DFT results

At the AM05 level, Ba-site Ta (Ta<sub>Ba</sub>) in cubic BaFeO<sub>3</sub> (1 of 8 replaced) shows a density of states within about 0.4 eV of the Fermi level of 0.318 states/eV per atom, a spin polarisation near the Fermi level of -35.76 % and a largest spin moment on one atom of 2.975 μB. At the PBEsol level, V substituting for Bi in Bi2Si3O9 (space group P63/m) (1 in 4) shows a substitution energy of -0.37 eV. According to r2SCAN, the (001) surface of LaZrCu (space group Cmcm) (9.9 Å film) has a surface energy of 1.20 J/m². At the PBEsol level, the (100) Pb2 U1 surface (space group Cmmm) (4.5 Å thick film) shows a density of states within about 0.2 eV of the Fermi level of 1.674 states/eV per atom and a spin polarisation near the Fermi level of 30.89 %.